First-principles data

1. FeGa2Se4 [P-42m, tetragonal]: r²SCAN mean spins with what they induce (Fe) 4 μB
2. VRuBi [P4/nmm, tetragonal]: r2SCAN+rVV10 field gradient Vzz (V) 0.27 ×10²¹ V/m², field gradient's asymmetry (V) 0.00, quadrupole coupling size (V) 0.333 MHz, highest NQR line (V) 0.071 MHz, field gradient Vzz (Ru) -5.82 ×10²¹ V/m², field gradient's asymmetry (Ru) 0.00
3. HfPt2Cu [Pmmn, orthorhombic]: r²SCAN electrons per atom (filled shells, Hf 5d) 3.0, band centre from the Fermi level (filled shells, Hf 5d) -3.37 eV, electrons per atom (filled shells, Pt 5d) 9.0, band centre from the Fermi level (filled shells, Pt 5d) -3.70 eV, electrons per atom (filled shells, Cu 3d) 9.7, band centre from the Fermi level (filled shells, Cu 3d) -2.91 eV
4. YAg2BiS4 [P2/m]: r2SCAN shifted to the HSE06 gap with spin–orbit coupling theoretical onset above band gap 0.86 eV, onset of direct absorption at 10 per μm 2.11 eV, direct absorption at 589 nm 9.1 per μm, efficiency of an ideal solar cell 0.5 μm thick by direct absorption 11.6 %
5. Te2Se [P63mc]: GW (G0W0@r2SCAN) theoretical band gap 0.70 eV
6. Co3Ga [P63/mmc, hexagonal]: r²SCAN magnetisation 1.27 T, spin polarisation at Fermi level -73 %
7. HfMo2Al2 [P4/mbm]: r²SCAN unscreened plasma energy of free electrons 2.27 eV, least unscreened plasma energy over polarisations 2.02 eV, lowest plasmon 19.64 eV, sunlight absorbed by an opaque piece 51 %, daylight through a 10 nm film 22 %, width of hyperbolic range 0.00 eV
8. Tl3ZrSb3S8 [R-3m, rhombohedral]: HSE06 theoretical least direct gap 0.89 eV, theoretical band gap with spin-orbit coupling 0.72 eV, theoretical least direct gap with spin-orbit coupling 0.73 eV
9. Y4ZnSe2S [P2/m]: r²SCAN elastic constant (C46) 21.6 GPa
10. Ca2MgPd4Sn3 [P-4m2, tetragonal]: r²SCAN width of hyperbolic range 0.00 eV, mean interband ε2 from 800 to 2500 nm 32
11. Ti3GeN [Cmcm, orthorhombic]: r²SCAN states at the Fermi level per eV per atom of its element (Ti 3d) 0.70, states at the Fermi level per eV per atom of its element (Ge 4s) 0.008, states at the Fermi level per eV per atom of its element (Ge 4p) 0.13, states at the Fermi level per eV per atom of its element (N 2p) 0.034
12. C3H10N2TeZn [Pbcm]: HSE06 theoretical band gap 4.27 eV
13. CaY2Au3 [P4/mmm, tetragonal]: r²SCAN elastic constant (C11) 115 GPa, elastic constant (C12) 55.6 GPa, elastic constant (C13) 56.7 GPa, elastic constant (C33) 113 GPa, elastic constant (C44) 27.0 GPa, elastic constant (C66) 33.4 GPa
14. La6CoIrIn2 [I4/mmm]: r²SCAN density 6.76 g/cm³
15. Mg4RhCu [P4/mmm, tetragonal]: r²SCAN resistivity times mean free path along worst axis 15.6 ×10⁻¹⁶ Ω m²
16. BaPd6Ge4 [P-6m2, hexagonal]: r²SCAN colour CIELAB (L*) 74, colour CIELAB (a*) 3, colour CIELAB (b*) 0.00, colour CIELAB (C*) 3